Simulation summary

orthorhombic Ba4PdAg3 intermetallic (space group No. 25) | r2SCAN | reflectance at a wavelength of 450 nm: 42 % | reflectance at a wavelength of 550 nm: 47 % | reflectance at a wavelength of 633 nm: 48 % | reflectance at a wavelength of 650 nm: 49 %
hexagonal YRhZn intermetallic (space group No. 189) | r2SCAN | reflectance at a wavelength of 450 nm: 58 % | reflectance at a wavelength of 550 nm: 56 % | reflectance at a wavelength of 633 nm: 54 % | reflectance at a wavelength of 650 nm: 55 %